DFT results

crystal	case	functional	remark	+4/0 CTL referenced to the VBM of amorphous InGaZnO4 [eV]
missing O atom with S added, near the boundary of amorphous SiO2 on amorphous InGaZnO4	distance from interface 1 into the amorphous InGaZnO4: 6.4 Å	HSE	one site in one model; the glass itself may hold the carrier; includes a wider rearrangement of the stack; an unsure charge correction; this method missed its lab check	2.02